Calculated properties

Within rev-vdW-DF2, an ordered monolayer of the carboxylic acid C11H5F17O2 (R-COOH → RCOO* + ½ H2, R = 1H,1H,2H,2H-perfluorodecyl) on clean silver (111) surface (2.78 molecules/nm², 1 per cell) (remark: this kind of calculation missed its lab check) is found to have a monolayer thickness (from the uncoated surface's top atom to the molecules', not counting H) of 12.7 Å.

The Hf_Al–V_O pair in θ-Al₂O₃ [C2/m, no. 12] (lowest formation energy configuration for each q) was studied in DFT-r2SCAN (remark: not checked against measurements), where its relaxation volume (charge +1, Fermi level at the valence band top) equals 7.1 Å³, its relaxation volume (charge +1, Fermi level at the conduction band bottom) equals 14.2 Å³, its slope of the formation energy with tensile biaxial strain in the (001) plane (charge +1, Fermi level at the valence band top) equals -130 meV/% and its slope of the formation energy with tensile strain under uniaxial stress along [100] (charge +1, Fermi level at the valence band top) equals -32 meV/%.

gaseous CoCp(NH3) (name: ammine(cyclopentadienyl)cobalt) was studied in binary-encounter-Bethe (BEB) theory on G0W0 levels//ωB97X-D3(BJ) (remark: not checked against measurements), where its peak total electron-impact ionization cross section equals 22.0 Å² and its electron energy at the peak of the ionization cross section equals 78 eV.

Within binary-encounter-Bethe (BEB) theory on G0W0 levels//ωB97X-D3(BJ), gaseous SO2(OH) (name: hydroxodioxosulfur) (remark: not checked against measurements) is found to have an electron-impact ionization rate coefficient (Maxwellian electrons, kT = 2 eV) of 5.7e-17 m³/s, an electron-impact ionization rate coefficient (Maxwellian electrons, kT = 3 eV) of 6.7e-16 m³/s, an electron-impact ionization rate coefficient (Maxwellian electrons, kT = 5 eV) of 5.8e-15 m³/s and an electron-impact ionization rate coefficient (Maxwellian electrons, kT = 10 eV) of 3.9e-14 m³/s.

Within DFT (LDA), an uncharged 180° domain wall in an SnS-type monolayer of Sn2STe (Sn and S above, Sn and Te below) (started between two rows, two walls per 10 cells) (remark: not checked against measurements; the wall may be at a saddle, and functionals differ widely) is found to have a wall energy (negative if stripes are preferred) of 27.90 meV/Å, a wall width (from the steepest gradient between rows) of 4.6 Å and a peak polar displacement between the walls as a share of the uniform layer's of 0.99.

the reaction Ta((CH3)3CN)(HN(CH3)2)(N(CH3)2)2N* → Ta((CH3)3CN)(N(CH3)2)2N* + HN(CH3)2* on N-terminated ε-TaN(10-11) was studied in harmonic transition-state theory on r²SCAN+rVV10//rev-vdW-DF2 (remark: the same calculation in rev-vdW-DF2 missed its lab check on barriers), where its log10 of the forward rate constant in s⁻¹ (200 °C) equals 9.6, its log10 of the forward rate constant in s⁻¹ (300 °C) equals 10.3, its log10 of the forward rate constant in s⁻¹ (400 °C) equals 10.8 and its log10 of the backward rate constant in s⁻¹ (300 °C, per site at unit coverages) equals -6.2.

Within RPBE//rev-vdW-DF2, CH₂C(CH₂)N* dissociation to CH₂CN* + CH₂* on NiAl(100)-Al (remark: not checked against measurements) is found to have a reaction energy (each species adsorbed separately) of 0.55 eV.

Within PW6B95-D3(BJ)//ωB97X-D3(BJ), the protonolysis channel of the gas-phase TiF₄ + CH₃C(O)OH reaction leading to Ti(CH₃C(O)O)F₃ + HF (remark: the same calculation in ωB97M-V missed its lab check on activation energies; the saddle lies below the separated products) is found to have an activation enthalpy at 298 K (from separated reactants, singlet path) of 17.5 kJ/mol.